Computed values

Calculations on Zn₂FeV₃O₁₁ (space group #2) with r²SCAN+U yield a number of electrons in occupied 2p states per O atom of 4.9 and a mean energy of the filled oxygen 2p states measured from the valence band edge of -2.55 eV.
Calculations on Zr2N2Te (space group Immm) with r²SCAN shifted to the HSE06 gap yield a refractive index n (λ → ∞) of 2.94, an optical dielectric constant of 8.65, an index of refraction at 589 nm of 3.27, a birefringence Δn at long wavelengths of 0.538, a Δn at 589 nm of 0.908 and an energy at which direct absorption first reaches 1 per micrometre of 1.88 eV.
With r²SCAN+SOC, we obtain for HgInAlTe₂Se₂ (space group #1) a valence-band spin splitting of 9 meV, a linear spin-splitting coefficient for holes of 0.28 eV Å, a spin-orbit-induced spin splitting in the conduction band of 8 meV and a conduction-band spin-splitting coefficient α of 0.42 eV Å.
Calculations on InCrCl₂F (space group #123) with r²SCAN+U yield an average volume per atom of 21.3 Å³/atom.
With r²SCAN, we obtain for Cu₂As (space group #129) an elastic constant C11 of 163 GPa, an elastic constant C12 of 82.2 GPa, an elastic constant C13 of 97.7 GPa, an elastic constant C33 of 212 GPa, an elastic constant C44 of 24.8 GPa and an elastic constant C66 of 28.2 GPa.
Calculations on LiBa₂AlS₄ (space group #11) with r²SCAN+rVV10 yield an EFG tensor eigenvalue V_zz for Li of -0.094 ×10²¹ V/m², an EFG asymmetry parameter η at the Li site of 0.11, a modulus of the lithium nuclear quadrupole coupling e²Qq/h of 0.091 MHz, a highest nuclear quadrupole resonance frequency of lithium of 0.046 MHz, an EFG tensor eigenvalue V_zz for Al of 0.45 ×10²¹ V/m² and an EFG asymmetry parameter η at the Al site of 0.56.
With r²SCAN, we obtain for Ta₃Co₈Al (space group #156) an average volume per atom of 12.6 Å³/atom.
With r²SCAN, we obtain for SrPa₂PuO₈ (space group #119) an average electron effective mass of 5.80 m_e.
Calculations on Ca2Pt2GaSn3 (space group Cm) with r²SCAN (remark: metallic, and in good metals electrons carry most of the heat) yield a B/G ratio of 2.04, a longitudinal elastic wave velocity (v_l) of 3.73 km/s, a transverse speed of sound of 2.03 km/s, a Debye velocity of 2.27 km/s, a Debye temperature of 241 K and a minimum phonon thermal conductivity of 0.55 W m-1 K-1.
Calculations on Mn₅Co₃ (space group #65) with r²SCAN yield an E_f of -0.16 eV/atom.
Calculations on Sr2PdAu3Bi4 (space group P-4m2) with r²SCAN+rVV10 yield a ⟨q_Bader⟩(Sr) of 1.46 e, a ⟨q_Bader⟩(Pd) of -0.56 e, a ⟨q_Bader⟩(Au) of -0.86 e and a ⟨q_Bader⟩(Bi) of 0.06 e.
Calculations on KCdScCl₆ (space group #163) with r²SCAN+rVV10 shifted to the HSE06 gap yield a n_o(589 nm) of 1.76 and a n_c(589 nm) of 1.73.
With r²SCAN shifted to the HSE06 gap, we obtain for silver aluminium sulfide (space group #160) a n_o(589 nm) of 2.61 and a n_c(589 nm) of 2.86. Experimentally, AgAlS2 (chalcopyrite, I-42d) has a refractive index of 2.3.
Calculations on SrV2SbO8 (space group C2/m) with r²SCAN+U yield a partial DOS of Sr 4d states at E_F per eV and Sr atom of 0.018, a partial DOS of V 3d states at E_F per eV and V atom of 0.57, a partial DOS of Sb 5s states at E_F per eV and Sb atom of 0.57, a partial DOS of Sb 5p states at E_F per eV and Sb atom of 0.015 and a partial DOS of O 2p states at E_F per eV and O atom of 0.081.
With r²SCAN, we obtain for Ca₂PdZn₂ (space group #71) an E_f of -0.48 eV/atom.
Calculations on Rh₅Ir₄ (space group #139) with r²SCAN yield a D(E_F) with spin-orbit interaction of 0.93 per eV per atom and a cohesion energy calculated with SO coupling of 5.79 eV/atom.
Calculations on PbSbO₂At (space group #63) with r²SCAN yield a ⟨q_Bader⟩(Pb) of 1.28 e, a ⟨q_Bader⟩(Sb) of 1.85 e, a ⟨q_Bader⟩(O) of -1.29 e and a ⟨q_Bader⟩(At) of -0.55 e.
Calculations on AuSbS₂ (space group #15) with r²SCAN+rVV10 yield a splitting of the top two valence bands of 0.09 eV.
With r²SCAN, we obtain for YRuSb₂ (space group #129) an unscreened free-electron (Drude) plasma energy of 4.60 eV, a minimum unscreened plasma energy over polarizations of 2.49 eV, a position of the lowest plasmon resonance of 16.97 eV, a plasmonic figure of merit −ε′/ε″ at 633 nm of 0.48, an absorptance averaged over the solar spectrum in the opaque limit of 39 % and a VLT (10 nm film) of 33 %.
With r²SCAN, we obtain for TiNiP₂ (space group #62) a ⟨q_Bader⟩(Ti) of 1.47 e, a ⟨q_Bader⟩(Ni) of 0.08 e and a ⟨q_Bader⟩(P) of -0.78 e.
With r²SCAN, we obtain for Ce₂Ac₂O₇ (space group #227) a ⟨q_Bader⟩(Ce) of 2.34 e, a ⟨q_Bader⟩(Ac) of 2.29 e and a ⟨q_Bader⟩(O) of -1.32 e.
Calculations on La₂FePtO₆ (space group #2) with HSE06 yield a magnitude of the largest Fe magnetic moment within atomic spheres of 3.36 μ_B.
With r²SCAN, we obtain for Ti₂Pd₃Zn (space group #99) a mean atoms-in-molecules (AIM) basin volume for Ti of 9.9 Å^3, a mean atoms-in-molecules (AIM) basin volume for Pd of 18.8 Å^3 and a mean atoms-in-molecules (AIM) basin volume for Zn of 14.2 Å^3.
Calculations on Fe3Ge (space group Fm-3m) with r²SCAN yield an unscreened free-electron (Drude) plasma energy of 6.18 eV, a position of the lowest plasmon resonance of 21.42 eV, a plasmonic figure of merit −ε′/ε″ at 633 nm of 0.23, an absorptance averaged over the solar spectrum in the opaque limit of 39 %, a VLT (10 nm film) of 21 % and an average interband dielectric loss factor ε″ over the 800–2500 nm band of 9.8.
Calculations on TaNb₂MoCo₂ (space group #42) with r²SCAN yield a partial DOS of Ta 5d states at E_F per eV and Ta atom of 0.67, a partial DOS of Nb 4d states at E_F per eV and Nb atom of 0.81, a partial DOS of Mo 4d states at E_F per eV and Mo atom of 0.90 and a partial DOS of Co 3d states at E_F per eV and Co atom of 0.53.
Calculations on HgZnS2 (space group Pnma) with r²SCAN+rVV10 yield a m_h* (∥ b) of 0.34 m_e, a hole mass along the a-axis of 1.3 m_e and a c-axis hole effective mass of 2.6 m_e.
Calculations on Bi(TeO₃)I (space group #14) with r²SCAN+rVV10 yield an EFG tensor eigenvalue V_zz for I of 20.2 ×10²¹ V/m², an EFG asymmetry parameter η at the I site of 0.72, a modulus of the iodine nuclear quadrupole coupling e²Qq/h of 336 MHz and a highest nuclear quadrupole resonance frequency of iodine of 93.1 MHz.
With r²SCAN+U, we obtain for MnV₃(PO₄)₆ (space group #1) an elastic constant C24 of 6.4 GPa, an elastic constant C25 of 2.6 GPa, an elastic constant C26 of -3.7 GPa, an elastic constant C34 of -1.1 GPa, an elastic constant C35 of 3.0 GPa and an elastic constant C36 of -1.5 GPa.
Calculations on Pr₂Zn₆Ge₃ (space group #189) with r²SCAN yield a real part of the dielectric function at 633 nm of 16 and an ε″(633 nm) of 40.
Calculations on AgPd(IO3)3 (space group P-1) with r²SCAN yield an elastic constant C44 of 9.4 GPa, an elastic constant C55 of 15.0 GPa, an elastic constant C66 of 19.6 GPa, an elastic constant C14 of 0.8 GPa, an elastic constant C15 of 6.5 GPa and an elastic constant C16 of 2.8 GPa.
With r²SCAN, we obtain for Gd₂Pd₆Si (space group #166) an unscreened free-electron (Drude) plasma energy of 4.25 eV, a minimum unscreened plasma energy over polarizations of 3.47 eV, a position of the lowest plasmon resonance of 10.81 eV, an absorptance averaged over the solar spectrum in the opaque limit of 43 %, a VLT (10 nm film) of 23 % and a spectral width of the indefinite-permittivity range of 0.00 eV.
Calculations on RbMg₄AsP₂ (space group #123) with HSE06 yield a computed smallest direct gap of 2.09 eV and a bandgap calculated with spin–orbit coupling (SOC) of 1.75 eV.